First-principles data

We ran r²SCAN+rVV10 on a learned potential's paths on Ca diffusion via vacancies in Ca5Sn2As6 (Pbam) (ion charge: 2, path: the easiest that leads in all three directions) and found that its migration energy for three-dimensional diffusion is 1.56 eV. We ran DFT (r2SCAN) on a chemically disordered alloy of W2.5Ta2.5Si3 (I4/mcm) and found that its average volume per atom is 15.0 Å^3/atom. When a missing Ge atom (v_Ge) in Ga2GeTe (I-42d) (at the chemical potential limit most favorable to the defect) is calculated with r²SCAN+rVV10 with HSE06 band edges, the defect formation energy of the +2 charge state for EF at the valence band edge is 2.50 eV, the defect formation energy of the +1 charge state for EF at the valence band edge is 2.55 eV, the defect formation energy of the 0 charge state for EF at the valence band edge is 2.21 eV, the defect formation energy of the -1 charge state for EF at the valence band edge is 2.58 eV, the defect formation energy of the -2 charge state for EF at the valence band edge is 3.17 eV and the defect formation energy of the -3 charge state for EF at the valence band edge is 4.41 eV. When Cl on O's site in Cu2O (Pn-3m) is calculated with hybrid DFT (HSE06) (remark: the host may rearrange around Cl_O(-1); shallow levels aren't counted), the lowest stable charge state q_min is -1 e. In the lab, SrTiO3 (Pm-3m) shows an electron affinity of 3.9 eV. We ran DFT (r2SCAN) on the strontium titanium trioxide (110) surface (P4mm) (terminated by a half layer of O, with SrTiO beneath, from the bulk band edges) and found that its EA is 4.05 eV. We ran DFT (r2SCAN) on a neutral Co vacancy in Co3B (Pnma) (site 4c at 0.02 0.25 0.13, Co-rich) and found that its E_form is 1.49 eV. We ran DFT (r2SCAN) on a chemically disordered alloy of Ca4Ir0.5Pd0.5O6 (R-3c) and found that its average volume per atom is 12.7 Å^3/atom. When O incorporated on the P sublattice (O_P) in BaZnPF (P4/nmm) is calculated with hybrid DFT (HSE06), the (+1/0) thermodynamic transition level above the valence band edge is 1.21 eV and the (+1/0) thermodynamic transition level below the conduction band edge is 0.01 eV.